Calculated properties

crystal; space group; system; functional; remark; result
Cs₁₄O₃Te₂; R3̄m; -; r²SCAN+rVV10; -; magnetic moment per atom 0.0 μB/atom
half-Heusler titanium cobalt antimonide; -; -; r2SCAN; -; E_f -0.7 eV atom⁻¹
Au₄Zn; C2/m; (201) slab; r2SCAN; -; surface energy σ 0.9 J m⁻²
PdGa15RhSn7O40; P1; -; r²SCANh; -; computed band gap 2.1 eV
ZrTiO4; P2/c; (11-1) surface; r²SCAN+rVV10; -; surface energy σ 0.9 J m⁻²
diopside-type CaMgGe₂O₆; -; -; r2SCAN; -; magnetic moment per atom 0.0 μB/atom
ordered Mg₀.₈Zn₀.₂O; C2/m; -; HSE06; -; computed band gap 5.4 eV
Sr₃PbSe₄; I4/mmm; -; r²SCAN+rVV10; -; "elastic shear modulus 29 GPa; tensile modulus 73 GPa"
AgIn(CO₃)₂; P6₃/m; -; r²SCAN+rVV10; -; magnetic moment per atom 0.0 μB/atom
Ba₂InSb₂F; P2₁2₁2₁; -; r²SCAN+rVV10; -; E_f -1.8 eV atom⁻¹
Li₂MgNi₃O₈; P4₃32; (100) slab, non-spin-polarized; r2SCAN; -; surface energy σ 1.5 J m⁻²
LaTaNi₂Si₂; P6̄m2; (0001) slab, non-spin-polarized; r2SCAN; -; surface energy σ 1.5 J m⁻²
BaAlSi; P213; -; r2SCAN; -; volume per atom 28 Å3/atom
TiVSi; P6̄2m; -; PBEsol; -; E_f -0.6 eV atom⁻¹
Sr₁₅In₂Sn₁₅O₃₂; Amm2; -; HSE06+D3; -; magnetic moment per atom 0.0 μB/atom
Y6Ni16SnGe6; Fm-3m; interstitial H; r2SCAN; -; total magnetic moment of the cell with one extra H atom relative to the pristine cell 0.00 Bohr magnetons
CsBC₇; P6₃/mmc; (0001) slab; PBEsol; may be polar; surface energy σ 0.5 J m⁻²
InAlSb2; Pmc21; (110) surface; r²SCAN+rVV10; -; surface energy σ 0.6 J m⁻²
CoGeTeO₆; P4₂nm; -; r2SCAN; -; "elastic shear modulus 106 GPa; tensile modulus 273 GPa"
Na₂LiNbO₄; P2/c; -; HSE06; -; "computed minimum direct energy gap 5.76 eV; computed band gap in the presence of spin-orbit coupling 5.67 eV"
VO(AsO₄) (vanadyl arsenate); P4/n; -; r²SCAN+rVV10; -; "density 4.17 g/cm3; ΔE vs. competing phases 7 meV/atom; E_coh per atom 5.08 eV atom⁻¹"
NaPbBi₇Si₆O₂₄; P3; -; HSE06; -; computed band gap 4.0 eV
Th₂Ir₂Pt₄Ga; P1̄; -; r2SCAN; -; volume per atom 19 Å3/atom
Cr₃C₁₄Te₆; P3̄; -; r2SCAN; the magnetic order is undecided; magnetic moment per atom 0.3 μB/atom
W2TeS3; P63/mmc; -; r²SCAN+rVV10; -; K0 51 GPa
Pb2OsO6; P42/mnm; -; r2SCAN; -; "density 8.55 g/cm3; ΔE vs. competing phases 52 meV/atom; E_coh per atom 4.51 eV atom⁻¹; density of states at the Fermi level 0.04 per eV per atom"
Ag₂Ga₂Te₃S; C2; Hᵢ center; r²SCAN+rVV10, against HSE06's band edges; -; "ionisation energy of the defect's deepest level with respect to the closer band edge 0.54 eV; EC − ED 0.54 eV; acceptor ionization energy ΔEA from the valence band edge 0.89 eV; formation energy of H_i⁺ at the VBM 0.93 eV"
YAP (yttrium orthoaluminate); -; -; G₀W₀@r²SCAN; -; one-shot GW band gap 8.37 eV
Ti₃Au₂C₂; R3̄m; -; r2SCAN; -; E_f -0.8 eV atom⁻¹
Sr₂SnGeO₆; I4/m; (211) slab; r2SCAN; -; surface energy σ 1.3 J m⁻²
VO2; C2/c; (11-2) surface, on: cation; r²SCAN+U; -; E_ads(O) on a metal or metalloid ion 1.00 eV
RbTa₈C₄Se₈; P3m1; -; r2SCAN; -; computed band gap 0.0 eV